First-principles data

Within MEAM (force field), Mn3Fe4Ni [C2/m] is found to have a volume of 11.9 Å³ per atom.
Within revPBE, Al1 Ga3 O6 [Cm] is found to have a hole effective mass (harmonic mean over directions) of 3.265 m_0.